Computed values

RPBE gives an unsaturated bond on a Ge atom bonded to three O atoms, close to the interface of GeO2 on Ge(001) (3.7 Å into the amorphous GeO2 from interface 2, total charge 0, reaction: Ge• + NH3 → Ge-NH2 + H) (remark: one path at one site in one model; the bonds that change differ from those named; an end point may not be fully relaxed; no saddle lies above both ends; not checked against measurements) a transition-state energy relative to the isolated neutral dangling bond and gas-phase NH3 of 2.27 eV.
r2SCAN+rVV10 predicts that HF on clean Si(100)-p(2×2) with buckled dimers (coverage 0.85 per nm², reacted: split into F (on Si) and H (on Si), 1 F-H bond opened) (remark: this method missed its lab check; other products may be lower) has a reactive adsorption energy from the gas (negative if exothermic) of -3.12 eV.
r2SCAN-D4//ωB97X-D3(BJ) gives an intermediate minimum on the potential energy surface for the gas-phase ligand exchange AlF3 + BH3 → AlHF2 + BH2F (singlet, with both the old and the new bonds) (remark: not checked against measurements) an enthalpy relative to the separated reactants at 298 K of -97.1 kJ/mol.
r²SCAN predicts that an In atom (with a share of the trapped electrons; neighbours O at 2.19, 2.21, 2.22, 2.34 and 2.52 Å; nearest metal In at 2.66 Å; 4.64 Å from the defect) at an O vacancy holding one H (charge -1; as H on metal; the missing O was bonded to 1 In, 1 Ga and 1 Zn; nearest metals Zn at 1.5 Å, Ga at 2.0 Å, In at 2.8 Å, In at 3.2 Å and Ga at 3.3 Å) in a-InGaZnO4 obtained at a quenching rate of 270 K ps⁻¹ (remark: such values missed their lab check, which had only other elements; a learned potential made the glass; it may ionize in a larger cell; metals trap two of the electrons, and in HSE06 such forms are almost never as stable as charge +1) has a ¹¹⁵In C_Q of -324 MHz and a quadrupolar asymmetry of 0.79.
scalar-relativistic r2SCAN gives the C + Ag system (two neutral atoms in free space) (lowest electronic state found, spin-unrestricted) a number of spin-up minus spin-down electrons with the atoms 0.15 Å apart of 1, a number of spin-up minus spin-down electrons with the atoms 0.2 Å apart of 3, a number of spin-up minus spin-down electrons with the atoms 0.25 Å apart of 3, a number of spin-up minus spin-down electrons with the atoms 0.3 Å apart of 3, a number of spin-up minus spin-down electrons with the atoms 0.35 Å apart of 3 and a number of spin-up minus spin-down electrons with the atoms 0.4 Å apart of 3.
LC-ωPBE-D3(BJ)/SMD//B3LYP-D4 gives the reaction of H2O2 with Sn(OH)3–OSn(OH)3 (model compound for SnO2) in water that cleaves the Sn–O linkage but not the reagent's O–O bond (3 further explicit waters, etchant at 1 mol/L, a path on which the metal first binds the new group) (remark: this method missed its lab check; the change with temperature is unreliable; the metal has fewer neighbors than in many solids, so may react far more easily than its film; the metal may hold too few waters; ωB97M-V's barriers on metals are below measured ones; forms with a further bridge, which can be much lower, were left out) a log10 of the per-bond transition state theory rate in s⁻¹ at 80 °C in 1 M etchant of 5.3.
rev-vdW-DF2 gives Rh(cyclo[CCHCHCHCH])(cod)* → Rh(cod)* + cyclo[CCHCHCHCH]* on Rh(111) (cod: 1,5-cyclooctadiene) (remark: this method missed its lab check) an activation energy (E_a) relative to the adsorbed reactant state of 0.72 eV.
r2SCAN+rVV10 predicts that SF6 on fluorinated m-HfO2(-111), surface F density 18.3 × 10¹⁴ cm⁻² (coverage 0.76 per nm², intact) (remark: the surface is metastable, as it has a lower form) has a q_ads (Bader, net) of 0.00 e and a VL shift upon adsorption of -0.23 eV.
ωB97X-D3(BJ) gives gaseous Rh(acac)(C4H6)⁻ (doublet, anion of: (acetylacetonato)(butadiene)rhodium) a minimum center–ligand bond length r(Rh–O) of 2.134 Å, a longest center-to-ligand Rh–O distance of 2.212 Å, a minimum center–ligand bond length r(Rh–C) of 2.083 Å, a longest center-to-ligand Rh–C distance of 2.357 Å, a smallest C4H6-Rh-O angle of 124 degrees and a largest C4H6-Rh-O angle of 145 degrees.
HSE06-D3(BJ)//r2SCAN+rVV10 gives the etch step (*CH2)SiF2(CH3) + HF(g) + NH3(g) → *CH3 + NH3(g) + SiF3(CH3)(g) (HF breaking the last Si-C back bond, with NH3 as the proton's relay) on α-cristobalite SiO2(101) slab terminated by 4.9 single Si–OH groups per nm² of surface (1.63 nm² cell) (remark: r2SCAN+rVV10 missed its lab check on barriers; a higher saddle may lie on the way; a lower adsorbed state, with the proton already passed, may exist; the saddle covers only a later part of the step) an energy barrier from the adsorbed reactants to the transition state of 1.57 eV.
r²SCAN predicts that an O atom (bonded to 1 In and 3 Zn; 3.62 Å from the defect) at interstitial H (charge -1; as a hydroxyl; nearest metals Zn at 2.4 Å, Zn at 2.4 Å, Zn at 2.6 Å, Zn at 2.7 Å and In at 2.7 Å) in a-In–Ga–Zn–O with cation ratio In:Ga:Zn = 1:3:6 (remark: not checked against measurements; a learned potential made the glass; it may ionize in a larger cell; metals trap two of the electrons, and in HSE06 such forms are almost never as stable as charge +1; without the cell's charged background, about 0.2 eV higher per unit of positive charge; with the core hole its sign may differ) has an initial-state chemical shift of the O 1s binding energy from its mean in the defect-free film of 0.03 eV and an O 1s BE shift (initial state only, same atom, defective minus pristine) of -0.44 eV.
HISS gives the tungsten interstitial (W_i) in wurtzite GaN [P6_3mc, no. 186] (net spin 0 μB at charge +6 and 1 μB at charge +5, in a metastable form at charge +5) (remark: the same atoms are lower as another defect; an unsure charge correction; such values missed their lab check) a luminescence band width at 0 K for capture of an electron by the defect with charge +6 of 0.45 eV.
harmonic transition-state theory on RPBE//rev-vdW-DF2 predicts that the reaction W(N(CH3)2)2* + O* → W(CH3NCH2)(N(CH3)2)* + OH* on W(110) has a log10 k_fwd (s⁻¹ per site, unit coverages) at 200 °C of -6.2, a log10 k_fwd (s⁻¹ per site, unit coverages) at 300 °C of -2.9, a log10 k_fwd (s⁻¹ per site, unit coverages) at 400 °C of -0.6 and a log10 k_b (s⁻¹ per site, unit coverages) at 300 °C of 3.5.
rev-vdW-DF2//r2SCAN+rVV10 predicts that atomic F adsorbed on fluorinated monoclinic ZrO2(001), with 7.5 bridging F per nm² (coverage 0.93 per nm²) (remark: not checked against measurements) has a binding energy to the surface (negative if bound) of -2.22 eV and an E_ad referenced to 0.5 F2 of -1.04 eV.
r2SCAN+rVV10 gives the etch step (*GeCl)(*Si)2SiCl + HCl(g) → (*Si)2SiCl2 + *GeHCl (HCl breaking the Si-Ge dimer bond) on Cl-covered Si0.5Ge0.5(100) surface (2×1, 1 Cl on each dimer atom) (at the Si that starts bonded to Cl at 2.05, Si at 2.34, Si at 2.36 and Ge at 2.47 Å, whose 2.47 Å bond breaks, 1.22 nm² cell) (remark: one random arrangement of the alloy) a length of the new silicon–chlorine bond in the reaction product of 2.05 Å and a length of the new germanium–hydrogen bond in the reaction product of 1.57 Å.
HSE gives a niobium-for-silicon substitution (NbSi) in GeSi3 [P-4m2, no. 115] (an ordered alloy, on the 2g site with 2 Si + 2 Ge neighbours at a mean 2.38 Å) (remark: this method missed its lab check) a most positive stable charge of 1 e and a lowest stable charge state q of -1 e.
CCSD(T)//ωB97X-D3(BJ) predicts that the Ge(O)H + H⁺ + 2e⁻ channel in the electron ionization of gas-phase Ge(O)H2 (remark: not checked against measurements) has a 0 K thermochemical limit for the reaction of 16.59 eV.
ωB97M-V//ωB97X-D3(BJ) gives gaseous MoH(CO)5 (name: pentacarbonylhydridomolybdenum) a ground-state 2S + 1 value of 2.
RPBE//rev-vdW-DF2 gives the dissociation of adsorbed CH3C(CH2)OH into adsorbed CH3C(CH)OH and H on the Co/Si-terminated CoSi2(110) surface an activation energy (E_a) relative to the adsorbed reactant state of 0.78 eV and an E_TS − E(gas-phase reactant) of 0.45 eV.
r2SCAN-D4//ωB97X-D3(BJ) gives gaseous N(OH) (name: hydroxonitrogen) (remark: not checked against measurements; more diffuse functions might bind the anion more; the ion is at best metastable) an adiabatic electron affinity (AEA) of -0.27 eV and a vertical electron detachment energy of the anion of -0.10 eV.
GGA-PBEsol gives Y-substituted rutile TiO2 with interstitial lithium (8-f.u. supercell, 1 Y_Ti, 1 Li_i) (lowest arrangement found, stress-free, space group P1, the ideal rutile cell's axes a ≤ b) (remark: the same calculation in r2SCAN+rVV10 missed its lab check; the cell is polar, so this may be a frozen ferroelectric's response; undoped rutile TiO2 comes out much too soft) a soft TO mode frequency for E ∥ a of 193 cm^-1, a wavenumber of the soft transverse optical phonon polarised along b of 59 cm^-1, a soft phonon frequency for polarization along c of 108 cm^-1, a ratio of the soft-mode dielectric strength to the ionic permittivity along a of 0.20, a Δε_soft/ε_ion along b of 0.16 and a soft-mode fraction of the ionic dielectric constant along c of 0.16.
rev-vdW-DF2 gives AlHF* → AlH* + F* on the Al-terminated Al3Ta(110) surface (remark: this method missed its lab check; the top lies below the separated reactants or products) an activation energy (E_a) relative to the adsorbed reactant state of 0.59 eV.
LDA on r2SCAN+rVV10 geometries gives a zero-bias MIM junction of FE Hf0.5Zr0.5O2(001) (Pca2_1) with W(110) on both sides (8 cation planes thick, ordered alloy, bcc W strained to fit the film, abrupt single-domain model, polarization counted from cubic fluorite, with 1/2 O removed for each outermost cation at its top interface, at the bottom electrode) (remark: the same calculation in r2SCAN+rVV10 missed its lab check; includes any change in the interface's bonding) a change in electron Schottky barrier height on polarization reversal (P away from minus toward the electrode) of -0.34 eV.
r²SCAN predicts that wurtzite ZnO alloyed with Be at 8.33% of the cation sites ((0001) film at 0% biaxial strain, one quasi-random Zn44Be4O48 cell, single domain) (remark: not checked against measurements) has an elastic constant C11 of 219 GPa, an elastic constant C12 of 128 GPa, an elastic constant C13 of 113 GPa, an elastic constant C33 of 232 GPa and an elastic constant C44 of 43 GPa.